DFT results

crystal & space group & case & method & remark & result \\
\hline
Sc6AuC4 & Cmcm & - & r2SCAN & - & real relative permittivity (n² − k²) at 633 nm 4.7; imaginary dielectric function ε2(633 nm) 15 \\
Ti6AlBi2 & P-62m & - & r2SCAN & - & N(EF) 0.25 per eV per atom \\
CrAmO6 & C2 & - & r2SCAN+rVV10 & - & calculated smallest direct gap 1.30 eV; calculated band gap including spin-orbit coupling 1.25 eV \\
BaPdZn2 & R-3m & - & r2SCAN & - & bare Drude plasma energy 4.74 eV; minimum unscreened ħω_p over polarizations 2.64 eV; lowest plasmon frequency 6.51 eV; −ε1/ε2 at 633 nm 0.80; solar-weighted absorptance of an optically thick sample 38 %; visible light transmittance of a 10 nm film 46 % \\
Ce2Br2Cl3 & C2/m & - & r2SCAN+U & - & avg. Bader charge (Ce) 1.87 e; avg. Bader charge (Br) -0.73 e; avg. Bader charge (Cl) -0.76 e \\
CsLu(BH4)4 & I41/a & - & r2SCAN with spin–orbit coupling & - & spin-orbit-induced spin splitting in the valence band 0.00 meV; α (VB spin splitting) 0.00 eV Å; spin-orbit-induced spin splitting in the conduction band 0.00 meV; spin-splitting coefficient α for conduction electrons 0.00 eV Å \\
PrSmCl3 & C2/m & - & r2SCAN+rVV10 & - & NN Sm–Cl separation 2.80 Å; NN Pr–Cl separation 2.81 Å \\
Mg3AgAu & Pm-3m & - & r2SCAN & - & ε″ (interband, 3 eV) 4.8; ε″ (interband, 5 eV) 2.5 \\
Pu2ICl3 & C2/m & - & r2SCAN+U & - & ⟨V_Bader⟩(Pu) 25.1 Å³; ⟨V_Bader⟩(I) 49.1 Å³; ⟨V_Bader⟩(Cl) 32.7 Å³ \\
La2GeP & Cmcm & - & r2SCAN+rVV10 & - & elastic modulus c11 132 GPa; elastic modulus c12 47.3 GPa; elastic modulus c13 57.5 GPa; elastic modulus c22 123 GPa; elastic modulus c23 31.0 GPa; elastic modulus c33 126 GPa \\
LiTl3Mo2O8 & P63mc & - & HSE06 & - & calculated Eg 4.7 eV \\
YRh2GaGe & I4mm & - & r2SCAN & - & N(EF) 0.36 per eV per atom \\
Ce2AsI2 & P-3m1 & - & r2SCAN+rVV10 & - & magnetic moment per atom 0.5 μ_B/atom \\
Ba12CuAu5 & C2/m & - & r2SCAN+rVV10 & - & net magnetization 0.012 T; P(EF) 2 % \\
YNi4P2 & P42/mnm & - & r2SCAN & - & Y 4d partial density of states at the Fermi level per eV per Y atom 0.52; Ni 3d partial density of states at the Fermi level per eV per Ni atom 0.87; P 3p partial density of states at the Fermi level per eV per P atom 0.39 \\
ZrMnPt6 & P4/mmm & - & r2SCAN & - & ε″ (interband, 0.5 eV) 32; ε″ (interband, 0.75 eV) 32; ε″ (interband, 1 eV) 28; ε″ (interband, 1.25 eV) 28; ε″ (interband, 1.5 eV) 27; ε″ (interband, 2 eV) 34 \\
YB & Pnma & - & r2SCAN & - & ⟨V_Bader⟩(Y) 20.1 Å³; ⟨V_Bader⟩(B) 16.6 Å³ \\
SrRh2Cu4 & I4/mmm & - & r2SCAN & - & distance between nearest copper atoms 2.48 Å; distance between nearest rhodium atoms 2.56 Å; NN Sr–Cu separation 2.80 Å \\
PtAuGe3 & C2/m & - & r2SCAN & - & ε″ (interband, 3 eV) 17; ε″ (interband, 5 eV) 6.8 \\
La4AgCu6S10 & P-1 & - & r2SCAN & metallic, and in good metals electrons carry most of the heat & B/G 2.57; longitudinal wave velocity 4.54 km/s; transverse elastic wave velocity vt 2.30 km/s; mean sound velocity vm 2.58 km/s; Debye temperature TD 284 K; minimum lattice thermal conductivity κ_min 0.70 W m-1 K-1 \\
Mg3ZnSn2 & Ibam & - & r2SCAN & - & NN Zn–Sn separation 2.83 Å; NN Mg–Sn separation 2.88 Å \\
Rb2KGaSb2 & Ibam & - & r2SCAN+rVV10 & - & ⟨V_Bader⟩(Rb) 34.0 Å³; ⟨V_Bader⟩(K) 24.0 Å³; ⟨V_Bader⟩(Ga) 20.5 Å³; ⟨V_Bader⟩(Sb) 57.6 Å³ \\
ZrVSn & I4/mmm & - & r2SCAN & - & volume per atom 20 A^3/atom \\
Y5Ni & C2/m & - & r2SCAN & - & NN Y–Ni separation 2.80 Å; distance between nearest yttrium atoms 3.34 Å \\
Ca3PbPo4 & Pmmm & - & r2SCAN shifted to the HSE06 gap with spin–orbit coupling & - & calculated onset energy in excess of the band gap Eg 0.36 eV; direct absorption onset at α = 10 μm⁻¹ 1.32 eV; direct-transition absorption coefficient α(589 nm) 22 per μm; ideal solar cell efficiency for a 0.5 μm thick absorber with direct absorption only 20.2 % \\
V2CoIr & P4/mmm & 193Ir Mössbauer spectrum & r2SCAN & - & δIS (Ir, rel. to Ir metal) 2.03 mm/s \\
Zr2WIn & P4/mmm & - & r2SCAN & - & mean ε2 over 800–2500 nm (interband only, no Drude term) 24 \\
Sr2IrGa3 & P63/mmc & - & r2SCAN & - & 5d-projected electron count per Ir site in the occupied bands 8.2; Ir 5d-band center vs. EF (occupied states) -2.37 eV; 4s-projected electron count per Ga site in the occupied bands 1.3; Ga 4s-band center vs. EF (occupied states) -6.16 eV; 4p-projected electron count per Ga site in the occupied bands 2.5; Ga 4p-band center vs. EF (occupied states) -2.58 eV \\
Ba12In3O4 & Im-3 & - & r2SCAN+rVV10 & - & N(EF) 0.55 per eV per atom \\
LaPdZn2Al & Imm2 & - & r2SCAN & - & elastic modulus c11 105 GPa; elastic modulus c12 62.8 GPa; elastic modulus c13 87.3 GPa; elastic modulus c22 115 GPa; elastic modulus c23 70.2 GPa; elastic modulus c33 108 GPa \\
HfTaGa & Fmmm & - & r2SCAN & - & bare Drude plasma energy 3.18 eV; minimum unscreened ħω_p over polarizations 2.72 eV; lowest plasmon frequency 18.58 eV; solar-weighted absorptance of an optically thick sample 46 %; visible light transmittance of a 10 nm film 25 %; hyperbolic bandwidth 0.00 eV \\
CaLaBiO & P4/nmm & - & r2SCAN+rVV10 & - & Ca 3d partial density of states at the Fermi level per eV per Ca atom 0.038; La 5d partial density of states at the Fermi level per eV per La atom 0.19; La 4f partial density of states at the Fermi level per eV per La atom 0.037; Bi 6s partial density of states at the Fermi level per eV per Bi atom 0.001; Bi 6p partial density of states at the Fermi level per eV per Bi atom 0.39; O 2p partial density of states at the Fermi level per eV per O atom 0.037 \\